Computed values

Q: What does transition-state theory on optB88-vdW//r2SCAN+rVV10 give for the reaction MoCl5 → MoCl4* + Cl* at a full inhibitor layer of acetic acid (bound by AcOH → C2H3O2* + ½ H2; 7.6 per nm²) on Ru (0001), bare (A = 1.57 nm², P = 10 Pa) (remark: not checked against measurements; a product has no bond to the surface, and might desorb; each molecule is taken to wait as the bound ion; the inhibitors move aside, over an unknown barrier; with estimated vibrations)?
A: The log10 of the backward rate constant (s⁻¹) at 400 °C is 5.6.

Task: estimate the ωB97X-D3(BJ) result for gaseous ZrCpH⁺ (doublet, cation of: (cyclopentadienyl)hydridozirconium).
Answer: Hirshfeld atomic charge of Zr 0.92 e, cyclopentadienyl Hirshfeld charge q(Cp) 0.21 e, Hirshfeld charge q of the H atom bonded only to the central Zr -0.13 e, integrated spin density on the Zr atom (Hirshfeld partitioning) 0.88, Cp spin population (Hirshfeld) 0.11 and integrated spin density on the monoatomic H ligand of the central Zr (Hirshfeld partitioning) 0.00

Q: What does PBEsol ΔSCF on r2SCAN+rVV10 geometries give for an N atom (in C6H18N3Ti; bonded to 2 C and Ti; one of 3 alike) of the adsorbed product of the step Si-H* + Ti(NMe2)4 → Si-Ti(NMe2)3* + HNMe2 on Si(100)-(2×1) with two H atoms per dimer, one at each end (at a coverage of 0.85/nm²) (remark: not checked against measurements; the product may have lower forms)?
A: The N 1s XPS chemical shift vs. N bonded to 2 C and Ti in gas-phase Ti[N(CH3)2]4 is 0.13 eV.

Q: What does HSE06-D3(BJ)//r2SCAN+rVV10 give for the etch step (*Ge)2SiF2 + HF(g) + H2O(g) → (*Ge)SiF3 + *GeH + H2O(g) (HF breaking the Si-Ge back bond, with H2O as the proton's relay; once the site has reacted with 1 HF) on Si0.5Ge0.5(100)-(2×1) with one H per dimer atom (reactant-state bonds at one Si centre: r(Si–F) = 1.60/1.60 Å, r(Si–Ge) = 2.37/2.37 Å, cell area = 1.22 nm²) (remark: not checked against measurements; one random arrangement of the alloy)?
A: The co-adsorption energy of both molecules before reaction (negative if bound) is -0.75 eV, the energy of the separated products relative to the separated reactants is -0.94 eV, the E(adsorbed products) − E(separated reactants) is -1.03 eV and the energy to desorb the gaseous product is 0.10 eV.

Task: estimate the r2SCAN+rVV10 result for ZB AlN containing silicon dopants on 18.8% of cation sites and compensating cation vacancies at a site fraction of 6.25% (unstressed, disorder represented by a single Al36Si9N48 quasirandom cell) (remark: not checked against measurements).
Answer: lattice constant a 4.329 angstrom

Q: What does r2SCAN ΔSCF give for a defect pair of a F-on-N substitution and an O-on-N substitution (F_{N}–O_{N}) in gallium(III) nitride (charge +1, atom: Ga with 2 N at 2.00 Å, 1 O at 2.11 Å, 1 F at 2.43 Å and 1 Ga at 2.70 Å, 2.1 Å from the defect) (remark: such values missed their lab check, which had only other elements)?
A: The E_B(Ga 2p) − E_B(Ga 2p, perfect crystal) is 0.37 eV, the initial-state term of ΔE_B(Ga 2p) (defective minus perfect crystal) is 0.64 eV and the final-state contribution to the Ga 2p core-level shift relative to the perfect crystal is -0.27 eV.

Task: estimate the ωB97M-V//ωB97X-D3(BJ) result for the gas-phase dissociation Sn(iPr)(NMe2)2 → Sn(NMe2)2 + iPr (remark: not checked against measurements).
Answer: ΔE_diss(0 K) 0.65 eV

Q: What does PBEsol ΔSCF on r2SCAN+rVV10 geometries give for a surface Zr atom (bonded to 6 O, and to O of the adsorbate; 1.3 Å below the adsorbate-free surface's top heavy atom) beside intact adsorbed EtOH on clean monoclinic ZrO2(-111) surface (at a coverage of 0.75/nm²) (remark: its lab check passed, but had no case like this; its calibration, in a metal, may not carry over; less sure for a transition metal in a compound)?
A: The Zr 3d5/2 core-electron binding energy (CEBE) from the adsorbate-free substrate's vacuum level on a scale anchored to one measured line is 186.46 eV.

Task: estimate the rev-vdW-DF2 result for the reaction Al(N(CH3)2)2* + TiBr4* → Al(N(CH3)2)2Br* + TiBr3* on Al-terminated γ-TiAl(110) (remark: this method missed its lab check; the program warned about an electronic state; close to its periodic image, so may depend on the cell's size; a lower minimum lies just before the saddle).
Answer: E_act vs. separately adsorbed reactants 0.25 eV

Task: estimate the LAK on r2SCAN geometries result for Hf-substituted beta-Ga2O3 (C2/m, Ga-site fraction 1.67%, dopant concentration 6.3×10²⁰ cm⁻³) (charge-neutral periodic doping, site bonded to 6 oxygen atoms, cell fixed to the undoped r2SCAN lattice, no spin-orbit interaction) (remark: the same calculation in HSE06 missed its lab check).
Answer: theoretical E_g(charged) − E_g(neutral) for the undoped host with as many extra electrons in jellium -0.003 eV, increase in the absorption threshold energy on adding the same number of electrons to the undoped host in jellium 0.826 eV, electron optical mass in the jellium-doped pure host at equal carrier density 0.393 mₑ and unscreened Drude plasma energy with the dopants replaced by jellium at the same free-electron density 1.49 eV

Task: estimate the transition-state theory on ωB97M(2)//PBE0-D3(BJ) result for the gas-phase reaction Hf(MeCp)2Me(OMe) + HF → Hf(MeCp)MeF(OMe) + MeCpH (remark: not checked against measurements; the barrier from the reactants' complex may be much higher).
Answer: log10 of the rate per molecule in s⁻¹ at a co-reactant partial pressure of 100 Pa and 200 °C -3.9, log10 of the rate per molecule in s⁻¹ at a co-reactant partial pressure of 100 Pa and 300 °C -2.8 and log10 of the rate per molecule in s⁻¹ at a co-reactant partial pressure of 100 Pa and 400 °C -2.0

Task: estimate the r2SCAN+rVV10 result for wurtzite GaN with Ca on 33.3% of the cation sites and Ta on 16.7% of the cation sites (stress-free, one quasi-random Ga24Ca16Ta8N48 cell, lowest unconstrained path found for polarization reversal in 48 formula units).
Answer: V‡ per cation site 27.74 Å³, ratio of lattice constants c/a at the transition state 1.510 and theoretical bandgap energy (at the transition state) 1.48 eV

Q: What does r2SCAN give for silicon-on-yttrium-site plus yttrium monovacancy pair in yttrium monosilicide [Cmcm] (remark: not checked against measurements; a lower path may exist)?
A: The ΔV_m (b axis) is 6.8 Å³, the ν_0 (Vineyard), b-axis hop is 9.1 THz and the modulus of the imaginary phonon frequency at the saddle-point configuration, jump along [010] is 2.9 THz.

Q: What does optB88-vdW//rev-vdW-DF2 give for the reaction NiCp2* → Ni(cyclo[CCHCHCHCH])(Cp)* + H* on Ni/Si-terminated NiSi(111) precovered with 1.9 (Cp) per nm² (cell cross-section 1.54 nm^2) (remark: the same calculation in rev-vdW-DF2 missed its lab check on clean surfaces' barriers)?
A: The E_a from the adsorbed reactant is 1.04 eV and the ΔΔE_TS (covered − clean, each vs. gas phase) is 0.31 eV.

Q: What does HSE06 on r2SCAN+rVV10 geometries give for Ba-doped monoclinic ZrO2 (P21/c) with Ba on 3.12% of cation sites and charge-compensating vacancies on 1.56% of O sites (unstressed, disorder represented by a single Zr31BaO63 quasirandom cell) (remark: not checked against measurements)?
A: The top of the occupied states relative to that of the polar Pca2_1 phase, anion-aligned is 0.01 eV and the CBO with respect to the polar Pca21 phase, aligned at the anions is -0.03 eV.

Q: What does r2SCAN give for an O atom (bonded to 2 In and 1 Ga; 2.95 Å from the defect) at an O vacancy holding two H (charge 0; as two H on metals; the missing O was bonded to 3 In and 1 Ga; nearest metals Ga at 1.9 Å, In at 2.2 Å, In at 2.3 Å, In at 2.5 Å and In at 3.4 Å) in amorphous In-Ga oxide (In:Ga = 2:1) (remark: not checked against measurements; a learned potential made the glass; with the core hole its sign may differ)?
A: The O 1s binding energy shift without final-state effects, relative to the O average in the defect-free film is -0.48 eV and the initial-state contribution to the O 1s binding energy shift, referenced to the same atom with no defect present is 0.11 eV.

Task: estimate the PBEsol on HSE06 geometries result for a N-on-O substitution (N_{O}) in cubic indium sesquioxide (charge +3, spin 1, about C1 symmetry, nucleus: N with 1 O at 1.26 Å and 1 In at 2.32 Å, part of the defect and with the most spin).
Answer: ¹⁴N isotropic hyperfine coupling constant 12.7 MHz, ¹⁴N anisotropic hyperfine constant b (A∥ = a + 2b) -15.2 MHz, C_Q(¹⁴N) 2.05 MHz and Voronoi spin population of the atom 1.119 electrons

Q: What does HSE06 give for N on O's site in amorphous Ga2O3 (at an O site originally bonded to Ga at 1.83 Å, Ga at 1.91 Å, Ga at 1.92 Å, Fermi level at the conduction band minimum, against ½N2 and ½O2) (remark: a learned potential made the glass; not checked against measurements, and a related check on crystals missed; one site in one model)?
A: The formation energy in charge state +1 is 6.56 eV and the formation energy in charge state -1 is 3.04 eV.

Q: What does rev-vdW-DF2 give for the reaction Ta(CH3O)2(NH)* → Ta(CH3O)(NH)* + CH3O* on N-terminated ε-TaN(10-11) (remark: an earlier saddle may be higher)?
A: The TS Ta···O distance (bond cleavage) is 3.12 angstrom, the absolute value of the transition-state imaginary frequency, frozen slab is 153 1/cm, the net Bader charge of the adsorbate at the transition state is -0.26 e and the ZPE difference between transition state and initial state is -0.04 eV.

Q: What does RPBE give for Ni [Fm-3m] (in tension along [110], other stresses relaxed) (remark: not checked against measurements)?
A: The nominal tensile strain at the stress maximum is 8.5 %.

Task: estimate the PBEsol result for a rutile cell of 8 TiO2 formula units in which 2 Ga and 1 Mo occupy Ti sites (energetically preferred among the configurations studied, no residual stress, space group No. 44 (Imm2), a ≤ b (ideal rutile host axes), monodomain at 0 K with strain held fixed) (remark: the same calculation in r2SCAN+rVV10 missed its lab check; the cell is polar, so this may be a frozen ferroelectric's response; undoped rutile TiO2 comes out much too soft).
Answer: large-signal permittivity along b over ±1 MV/cm 89.8, field-induced polarization at 1 MV/cm along the b axis, for the stiffer field polarity 7.78 μC/cm2, stored energy density at 1 MV/cm along the b axis for the stiffer field polarity 3.47 J/cm³, electric-field-induced polarisation under 1 MV/cm in the more polarisable sense of the b axis 7.95 μC/cm2 and energy storage density at 1 MV/cm along b, in the softer direction 3.56 J/cm³

Q: What does rev-vdW-DF2 give for an ordered monolayer of the silanetriol C11H26O3Si (O-H* + R-Si(OH)3 → O-Si(OH)2R* + H2O, R = undecyl) on (0001)-oriented α-Al2O3 with a hydroxylated surface (15.3 bridging OH sites/nm²) (coverage 5.11 molecules nm⁻², 1 per surface cell) (remark: not checked against measurements; the silanes aren't cross-linked)?
A: The grafting energy per molecule from the vapour onto the ungrafted surface (favourable when negative) is -0.80 eV and the monolayer formation energy per unit area from the uncoated surface and the gas (negative if favourable) is -4.1 eV/nm².

Q: What does RPBE//r2SCAN+rVV10 give for the reaction SiH2Cl* → SiH2* + Cl* (further dissociation; following SiH2Cl2 → SiH2Cl* + Cl*; the grafted Si is bonded to three Mo of the surface) on Mo(110) surface, no adsorbates or surface termination groups (periodic surface cell, 1.12 nm²) (remark: not checked against measurements)?
A: The reaction energy (ΔE_rxn) is -0.17 eV and the reaction energy for forming the product at the most favourable site found is -0.60 eV.

Q: What does CCSD(T)//PBE0-D3(BJ) give for the gas-phase reaction Ga(tBu)3 → GaH(tBu)2 + Me2C=CH2 (remark: not checked against measurements)?
A: The reaction enthalpy change, ΔH_rxn (298 K) is 78.0 kJ mol⁻¹.